compound & case & functional & remark & lowest-formation-energy charge state with the Fermi level at the valence band edge of 4H-SiC [e] & q at E$_{F}$ = E$_{CBM}$ (4H-SiC) [e] \\
\hline
interstitial C near the interface of nitrided SiO2 on 4H-SiC(11-20) & 0.9 Å into the amorphous SiO2 from interface 2, bonded to 1 N at charge +2, bonded to 1 H + 1 O + 2 Si at charge -2 & HSE06 & one site in one model; shallow levels aren't counted; the defect moves or rebonds away from this site & 1 & -1 \\